Si3N4 on Si(111), N atom (bonded to 1 H at 1.01 Å and 2 Si at 1.70 to 1.75 Å; 4.6 Å into the amorphous Si3N4 from the interface) in a stack; HSE06 ΔSCF (remark: atoms' shifts narrowly missed their lab check; one small model of the interface); N 1s binding energy shift relative to the average inside the amorphous Si3N4: 0.33 eV